First-principles data

r²SCAN + spin-orbit coupling run on Sr₄SbNTe [Cmcm] (remark: The undoped crystal's own electrons and holes change the coefficient by 10 μV/K or more up to 10¹⁹ per cm³ at 900 K, and the second set's often at heavier doping and lower temperature too. Those values hang on the gap, and on giving electrons and holes the same relaxation time. r2SCAN usually makes a gap too narrow. HSE06 gives these bands a gap of 1.09 eV) finished: c-axis electrical conductivity per relaxation time σ/τ of the undoped material at room temperature = 2.2e-06 ×10¹⁸ per Ω m s
r2SCAN run on ZrₓCr₁₋ₓO₂ (x = 0.75) [P2₁/c], random alloy finished: mixing energy = 45.4 meV atom⁻¹, regular-solution coefficient of the mixing energy = 0.727 eV per shared site, net spin moment m_s = 0.00 μ_B/atom, relative volume deviation from Vegard's law = 1.8 %
r2SCAN run on Ir₇Sc₃B₂ [Cmmm] finished: (V_xx − V_yy)/V_zz at the B site = 0.20
r²SCAN with HSE06 band edges run on MgBaO₂ [Cmcm], interstitial magnesium (Mgᵢ) (remark: further charges may be stable) finished: charge-state transition level (+1/0) under the CBM = 0.04 eV